gaseous HfCl3(NEt2), name: trichloro(diethylamido)hafnium / G0W0@ωB97X-D3(BJ)//ωB97X-D3(BJ) (remark: not checked against measurements) / EB of occupied level 7 (numbered from the HOMO, degenerate levels grouped) 12.8 eV / EB of occupied level 8 (numbered from the HOMO, degenerate levels grouped) 13.1 eV / EB of occupied level 9 (numbered from the HOMO, degenerate levels grouped) 13.5 eV / EB of occupied level 10 (numbered from the HOMO, degenerate levels grouped) 13.6 eV / EB of occupied level 11 (numbered from the HOMO, degenerate levels grouped) 14.1 eV / EB of occupied level 12 (numbered from the HOMO, degenerate levels grouped) 15.0 eV
reaction CH3CH2OH* → CH3CHOH* + H* on Ru(0001) precovered with 1.3 COD per nm², 1.59 nm² cell, cod: 1,5-cyclooctadiene / harmonic transition-state theory on RPBE//rev-vdW-DF2 (remark: any barrier to entering the layer is left out) / log10(sr) at 300 °C, with sr the reactive sticking coefficient without blocking by the layer -13.0
aminated monoclinic HfO2(001), with 3.8 bridging NH2 and 3.8 bridging OH per nm², C atom (bonded to H and 2 O) of intact adsorbed HCOOH, coverage 0.95 per nm² / PBEsol ΔSCF on r2SCAN+rVV10 geometries (remark: its lab check passed, but had no case like this; the surface is metastable, as it has a lower form; at best metastable, as a reacted form is lower; less sure, as electrons probably drifted into a level that the hole pulls down) / BE(C 1s) relative to E_vac of the surface prior to adsorption (single-line experimental calibration) 293.69 eV
initially clean Ge(100)-p(2×2) (asymmetric dimers) with 1.6 HCl/nm² added, recoil ejection of H from the surface, outward normal impulse on the hydrogen atom, bound to 1 surface germanium atom and recessed 0.51 Å from the highest atom, 1.28 nm² simulation cell at 0 K / DFT (r2SCAN) (remark: Bader's method divides the host's own bonds unreliably) / average Bader charge on the bonded Ge neighbours prior to recoil 0.29 e
elementary step MoOCl4* → MoOCl3* + Cl* on CH3-covered Mo(321) with 7.2 preadsorbed CH3 per nm², in-plane cell area 1.11 nm² / harmonic transition-state theory on optB88-vdW//rev-vdW-DF2 (remark: the same calculation in rev-vdW-DF2 missed its lab check on clean surfaces' barriers; the saddle has no imaginary mode on a rigid slab; the layer rearranges into a higher form than its reference, and a lower one may exist; the search may have missed a lower arrangement of the layer; any barrier to entering the layer is left out; may be too fast, as any rise to the separated fragments isn't counted) / log10(sr) at 300 °C, with sr the reactive sticking coefficient without blocking by the layer 0.0
corundum (Al2O3), Tc replacing Al (TcAl), lowest-energy structure taken separately for each charge / DD-r2SCAN (remark: the supercell may bias an open shell's anisotropy; not checked against measurements) / minimum principal component of the elastic dipole tensor for q = 0 (positive = expansive) 11.9 eV / P2 (q = 0), elastic dipole tensor eigenvalue with P1 ≤ P2 ≤ P3 (positive for expansion) 13.7 eV / P1 in the 0 charge state (elastic dipole principal values ordered P1 ≥ P2 ≥ P3, positive for dilatation of the crystal) 14.7 eV
amorphous In-Ga-Zn oxide (In:Ga:Zn = 3:2:1), O atom (bonded to 1 In, 1 Ga and 1 Zn; 3.22 Å from the defect) at interstitial H (charge -1; as a hydroxyl; nearest metals Ga at 2.4 Å, In at 2.7 Å, Ga at 2.8 Å, Ga at 3.0 Å and Ga at 3.0 Å) / LAK on r2SCAN geometries (remark: such values missed their lab check; a learned potential made the glass; metals trap two of the electrons, and in HSE06 such forms are almost never as stable as charge +1) / NQCC C_Q for ¹⁷O 4.61 MHz
CH3OH adsorbed on Al-terminated D023-ZrAl3(110) / optB88-vdW//rev-vdW-DF2 (remark: the same calculation in rev-vdW-DF2 missed its lab check on binding energies) / adsorption Gibbs free energy ΔG_ads(T, p) at T = 200 °C and p = 10 Pa, harmonic approximation 0.38 eV / adsorption Gibbs free energy ΔG_ads(T, p) at T = 300 °C and p = 10 Pa, harmonic approximation 0.61 eV / adsorption Gibbs free energy ΔG_ads(T, p) at T = 400 °C and p = 10 Pa, harmonic approximation 0.84 eV